* ordered Mg₀.₅Cd₀.₅F₂ (P4/mmm): CHGNet 0.3.0 (machine-learned potential) (remark: doubtful: the cell and its end members may not have kept one structure) energy of mixing from CdF2 and MgF2 in the Fm-3m structure 42.39 meV/atom